DFT results

* α-AgGaO2 in R-3m: r²SCAN lattice thermal conductivity along the most conductive direction at 300 K (BTE, r2SCAN) 28.86 W/(m K)
* chalcopyrite CdSnP2 in I-42d: r²SCAN lattice thermal conductivity along the most conductive direction at 300 K (BTE, r2SCAN) 17.60 W/(m K)
* Be₂MgTe₃ in Cmc2₁, orthorhombic, temperature: 300: r2SCAN+rVV10 lattice thermal conductivity along the most conductive direction at 300 K (BTE, r2SCAN) 17.89 W/(m K), average LTC at 300 K excluding isotope scattering, from r2SCAN Boltzmann transport calculations 19.80 W/(m K), four-phonon contribution to the total scattering rate of heat-carrying phonons at 300 K (BTE, r2SCAN) 12.0 %, phonon mean free path at 50% cumulative lattice thermal conductivity at 300 K (BTE, r2SCAN) 119.2 nm, lattice contribution to the thermal conductivity along a at 300 K (Boltzmann transport, r2SCAN functional) 15.28 W/(m K), BTE-calculated b-direction phonon thermal conductivity κ_ph at 300 K in r2SCAN 16.91 W/(m K)
* Bi₄RbSe₇ in C2/m, monoclinic: r2SCAN+rVV10 lattice thermal conductivity along the most conductive direction at 300 K (BTE, r2SCAN) 1.17 W/(m K)
* SrCdZn2S4 in I-42m: r²SCAN lattice thermal conductivity along the most conductive direction at 300 K (BTE, r2SCAN) 2.42 W/(m K)
* In₃CuP₂S₂ in P4̄m2, tetragonal, temperature: 300: r²SCAN lattice thermal conductivity along the most conductive direction at 300 K (BTE, r2SCAN) 8.71 W/(m K), average LTC at 300 K excluding isotope scattering, from r2SCAN Boltzmann transport calculations 7.98 W/(m K), four-phonon contribution to the total scattering rate of heat-carrying phonons at 300 K (BTE, r2SCAN) 19.4 %, phonon mean free path at 50% cumulative lattice thermal conductivity at 300 K (BTE, r2SCAN) 145.5 nm, lattice contribution to the thermal conductivity along a at 300 K (Boltzmann transport, r2SCAN functional) 8.71 W/(m K), BTE-calculated b-direction phonon thermal conductivity κ_ph at 300 K in r2SCAN 8.71 W/(m K)
* stannite-type CdCu₂SiTe₄: r²SCAN lattice thermal conductivity along the most conductive direction at 300 K (BTE, r2SCAN) 5.28 W/(m K)
* ZrTb₂Se₅ in Pnma, orthorhombic: r²SCAN lattice thermal conductivity along the most conductive direction at 300 K (BTE, r2SCAN) 1.94 W/(m K)